Formula & Space group & System & Functional & Remark & Result \\
\hline
m-HfO₂ & - & C_{O}-Sc_{Hf} complex, charge 0, spin 1/2, on the O site with 3 Hf at a mean 2.08 Å, about C1 symmetry, nucleus: Hf with 7 O at 2.03 to 2.23 Å, 3.13 Å from the atom with the most spin & HSE06 & the isotropic part lacks core polarization & principal ¹⁷⁷Hf hyperfine value (smallest in size) 23.3 MHz; principal ¹⁷⁷Hf hyperfine value (middle in size) 23.4 MHz; principal ¹⁷⁷Hf hyperfine value (largest in size) 28.2 MHz \\
4H-SiC & - & B_{Si}-Mg_{Si} complex, 4H polytype, q = +1, S = 1, Si(k)–Si(k) sites, near-C1 symmetry & PBEsol on HSE06 geometries & - & net spin on all the B atoms 0.00 electrons; net spin on all the C atoms 1.77 electrons; net spin on all the Mg atoms 0.08 electrons; net spin on all the Si atoms 0.15 electrons \\
MoP & P-6m2, hexagonal & Zn_{Mo} defect, chemical potentials bounded by the elemental phases or spontaneous vacancy formation, competing compounds not considered & PBEsol on r2SCAN geometries & not checked against measurements & solution energy (Mo-rich, Zn from bulk Zn) 2.93 eV; solution energy (P-rich, Zn from bulk Zn) 1.40 eV \\
Si & - & Ga_{Si}-Ga_{Si} complex, M_tot = 0 μ_B at q = 0, M_tot = 1 μ_B at q = -1 & HISS & - & mass-weighted displacement ΔQ between the charge states (0/-1) 3.08 amu^½ Å; largest displacement of an atom between the charge states (0/-1) 0.25 Å \\
gas-phase dissociation Zr(GeH3)(NMe2)3 → Zr(GeH3)(NMe2)2 + NMe2 & - & - & ωB97M-V//ωB97X-D3(BJ) & not checked against measurements & bond dissociation energy at 0 K 4.04 eV \\
uncovered MgO(100) substrate & - & one impact of a neutral 50 eV Ar atom, along the surface normal, aimed 0.1 Å off the outermost atom (O), line of flight 0.09 Å from O at the top and 0.10 Å from Mg 2.1 Å down from the top, substrate at 0 K, at maximum projectile force & RPBE on r2SCAN geometries & not checked against measurements; one trajectory, not a mean & potential energy (relative to the slab at rest and the projectile far away) 18.19 eV \\
rhombohedral LaAlO3 & R-3c & interstitial Ni & G₀W₀@r2SCAN + r2SCAN relaxation energies & a lower state may be missing; less sure for a partly filled d or f shell; r2SCAN misplaces the host's 4f levels; the host's gap may be too narrow; not converged with the cell's size; not checked against measurements & transition level above valence band (+2/+1) 2.62 eV; transition level above valence band (+1/0) 4.99 eV \\
SiH₂CH₃ on the Si-precovered (14.5 atoms nm⁻²), Si-terminated tetragonal WSi₂(112) surface & - & lateral cell area: 1.24 nm² & rev-vdW-DF2 & the search may have missed a lower arrangement of the layer & net Bader charge on the adsorbate 0.13 e; work function change on adsorption -0.24 eV; highest harmonic wavenumber of the adsorbate 3016 cm-1 \\
H₃O⁺-mediated Si–O bond hydrolysis in Si(OSiH₃)(OH)₂–OH (SiO₂ cluster model) in aqueous solution & - & explicit solvation by 3 further H2O, 1 mol dm⁻³ etchant, by an associative mechanism & r2SCAN-D4/SMD//B3LYP-D4 & this method missed its lab check; probably too high, as the hydronium must stay beside the bond & Gibbs energy of the reactant complex relative to the separated reactants (25 °C) 21.7 kJ/mol; Gibbs energy of the first transition state relative to the separated reactants (Si-O forms and H transfer, 25 °C) 64.5 kJ/mol; Gibbs energy of the intermediate relative to the separated reactants (adduct, 25 °C) 61.3 kJ/mol; Gibbs energy of the second transition state relative to the separated reactants (Si-O breaks and H transfer, 25 °C) 66.2 kJ/mol; Gibbs energy of the product complex relative to the separated reactants (25 °C) 23.2 kJ/mol \\
HCl-induced splitting of InCl₂(H₂O)-NHIn(OH)₂(H₂O) (InN model cluster) at its In–N bond under aqueous conditions & - & pathway with the new ligand coordinating to the metal first, 3 additional explicit waters, preformed etchant complex at 1 mol/L & LC-ωPBE-D3(BJ)/SMD//B3LYP-D4 & this method missed its lab check; the metal has fewer neighbors than in many solids, so may react far more easily than its film; the metal may hold too few waters; ωB97M-V's barriers on metals are below measured ones; forms with a further bridge, which can be much lower, were left out & Gibbs energy barrier at 25 °C (largest rise from the reactants or any minimum reached first) 67.3 kJ/mol; log10 of the Eyring rate per bond in s⁻¹ (25 °C, 1 mol/L of preassociated etchant) 1.0 \\
tetragonal SrTiO₃ & I4/mcm, tetragonal & Ir_{Ti} defect, charge +1, spin 1, about C1 symmetry, nucleus: O with 1 Ti at 1.94 Å, 1 Ir at 1.98 Å and 2 Sr at 2.72 to 2.74 Å, 1.98 Å from the atom with the most spin & DD-PBE0 on HSE06 geometries & some of the distortion may be the host's own & isotropic ¹⁷O hyperfine coupling a -0.62 MHz; axial ¹⁷O hyperfine coupling b (A∥ = a + 2b) -3.77 MHz; quadrupole coupling eQVzz/h of ¹⁷O -5.36 MHz; net spin on the atom (in its Voronoi cell) 0.045 electrons \\
PtSSe/PtS₂ heterobilayer (top/bottom) in AbC/AcB stacking, upper layer S-Pt-Se bottom to top & - & stacking listed bottom to top, anions in uppercase, layers strained to a common in-plane lattice constant & rev-vdW-DF2 & not checked against measurements; sensitive to the choice of valence shells & interlayer spacing between the facing atomic planes 2.738 Å \\
o-phase Hf₀.₅Zr₀.₅O₂(100) on an amorphous SiO₂ layer & - & Zr atom (bonded to 1 H at 2.03 Å and 6 O at 2.07 to 2.50 Å; bonded to the added H; 1.4 Å into the orthorhombic Hf0.5Zr0.5O2 from the interface) at an O vacancy with added 2 H (charge +2; 0.7 Å into the amorphous SiO2 from the interface) in a stack & HSE06 ΔSCF & atoms' shifts narrowly missed their lab check; one small model of the interface; the alloy is an ordered stand-in; includes a wider rearrangement of the stack & core-level Zr 3d binding-energy shift (relative to the same atom without the defect) 0.47 eV \\
cubic Y₂O₃ & Ia-3, cubic & Hf_{Y}-Oᵢ complex, charge -2, C1 symmetry, local vibrational mode: the 3rd highest of 3, mostly of atoms other than the defect's O & HSE06 at r2SCAN's lattice & its lab check passed, but had no case like this; may lie within the host's longitudinal optical band & harmonic wavenumber 628 cm-1 \\
gaseous Hf(OMe)4(py) & - & name: tetramethoxo(pyridine)hafnium & binary-encounter-Bethe (BEB) theory on Hartree-Fock orbitals with an ωB97M-V threshold & not checked against measurements & electron-impact ionization rate coefficient (Maxwellian electrons, kT = 2 eV) 8.4e-16 m³/s; electron-impact ionization rate coefficient (Maxwellian electrons, kT = 3 eV) 6.4e-15 m³/s; electron-impact ionization rate coefficient (Maxwellian electrons, kT = 5 eV) 4.1e-14 m³/s; electron-impact ionization rate coefficient (Maxwellian electrons, kT = 10 eV) 2.2e-13 m³/s \\
a-In-Ga-O (cation ratio In:Ga = 1:1) & - & O atom (bonded to 2 In and 1 Ga; 2.60 Å from the defect) at an O vacancy (charge 0; the missing O was bonded to 3 Ga; nearest metals Ga at 1.4 Å, Ga at 1.9 Å, Ga at 2.3 Å, In at 3.4 Å and Ga at 3.7 Å) & r2SCAN & not checked against measurements; a learned potential made the glass; with the core hole its sign may differ & initial-state O 1s binding-energy shift (relative to its element's mean in the defect-free film) -0.28 eV; initial-state O 1s binding-energy shift (relative to the same atom without the defect) 0.13 eV \\